DFT results

| Crystal | Symmetry | System | Method | Remark | Result |
|---|---|---|---|---|---|
| ordered Hf₀.₂Ti₀.₈N | R3̄m, #166 | phosphorus replacing nitrogen (P_N) (site 2 of 3), 1 in 20 | GGA-PBEsol | - | density of states within about 0.4 eV of the Fermi level 0.390 states/eV per atom |
| FeNiB₂ | Amm2, #38 | cobalt replacing nickel (Co_Ni), 1 in 6 | GGA-PBE | - | density of states within about 0.4 eV of the Fermi level 0.456 states/eV per atom; spin polarisation near the Fermi level -4.94 %; net spin moment of the cell 6.016 μB; largest spin moment on one atom 1.078 μB |
| ZrTiSi2 | Pmn21 | - | r²SCAN | - | density of states within about 0.4 eV of the Fermi level 0.343 states/eV per atom |
| Ru3Pt | Pm-3m | - | TPSS | - | density of states within about 0.4 eV of the Fermi level 1.013 states/eV per atom |
| SnSi₂ | P3m1, #156 | neutral vacant tin site (Va_Sn) (site 1 of 4), 36-atom cell | rSCAN | - | density of states within about 0.4 eV of the Fermi level 0.203 states/eV per atom |
| AgAl | R3̄m, #166 | neutral antisite silver on the aluminum sublattice (Ag_Al), 32-atom cell | GGA-PBE | - | density of states within about 0.4 eV of the Fermi level 0.321 states/eV per atom |
| ordered Hf₀.₅Zr₀.₅Si | P2₁/c, #14 | - | GGA-PBE | - | density of states within about 0.4 eV of the Fermi level 0.288 states/eV per atom |
| MnTe | P3̄m1, #164 | neutral tellurium self-interstitial (Teᵢ), 36-atom cell | LDA | - | density of states within about 0.4 eV of the Fermi level 0.483 states/eV per atom; spin polarisation near the Fermi level -1.67 %; net spin moment of the cell 1.054 μB; largest spin moment on one atom 4.179 μB |
| CdB4Sn | Pmmm | As substituting for Sn, 25% As | GGA-PBEsol | doubtful | density of states within about 0.4 eV of the Fermi level 0.280 states/eV per atom |
| TiPt2NiSi4 | Pm | Al substituting for Si (site 3 of 4), 25% Al | r²SCAN | - | density of states within about 0.4 eV of the Fermi level 0.388 states/eV per atom |
| Nb₂WMoS₈ | Pmm2, #25 | iron replacing molybdenum (Fe_Mo), 1 in 4 | GFN1-xTB (tight binding) | - | density of states within about 0.4 eV of the Fermi level 0.514 states/eV per atom |
| YB₆ | Pm3̄m, #221 | - | GGA-PBEsol | doubtful | density of states within about 0.4 eV of the Fermi level 0.125 states/eV per atom |
| SnSi4C2Ge3 | Cm | - | GFN1-xTB (tight binding) | - | density of states within about 0.4 eV of the Fermi level 0.074 states/eV per atom |
| Ta₅NbN₆ | Cm, #8 | neutral vacant tantalum site (Va_Ta) (site 4 of 4), 24-atom cell | r²SCAN | doubtful | density of states within about 0.4 eV of the Fermi level 0.227 states/eV per atom |
| ZnBi | Pbca, #61 | - | LDA | - | density of states within about 0.4 eV of the Fermi level 0.120 states/eV per atom |
| CuAu-type NaBi | - | neutral vacant bismuth site (Va_Bi), 32-atom cell | GGA-PBE | - | density of states within about 0.4 eV of the Fermi level 0.413 states/eV per atom |
| 1T-TiTe₂ | P3̄m1, #164 | - | PBE+D3(BJ) | - | density of states within about 0.4 eV of the Fermi level 0.495 states/eV per atom |
| MnP-type NiSi | Pnma, #62 | germanium replacing silicon (Ge_Si), 12.5% Ge | LDA | - | density of states within about 0.4 eV of the Fermi level 0.281 states/eV per atom |
| W | Im3̄m, #229 | - | PBE+rVV10L | - | density of states within about 0.4 eV of the Fermi level 0.460 states/eV per atom |
| hP12-WB₂ | P6₃/mmc, #194 | chlorine replacing boron (Cl_B) (site 3 of 3), 12.5% Cl | MS2 | - | density of states within about 0.4 eV of the Fermi level 0.362 states/eV per atom |
| La₅Sn₃Cl | P6₃/mcm, #193 | - | r2SCAN+rVV10 | - | density of states within about 0.4 eV of the Fermi level 0.729 states/eV per atom |
| InCu₃O₂ | R3̄m, #166 | neutral vacant indium site (Va_In), 24-atom cell | PBE+rVV10L | - | density of states within about 0.4 eV of the Fermi level 0.167 states/eV per atom |
| TaMoS₃Se | P3m1, #156 | antimony replacing sulfur (Sb_S) (site 1 of 3), 1 in 12 | optB88-vdW | - | density of states within about 0.4 eV of the Fermi level 0.348 states/eV per atom |
| Ta₂Co | I4/mcm, #140 | - | GGA-PBE | - | density of states within about 0.4 eV of the Fermi level 0.947 states/eV per atom |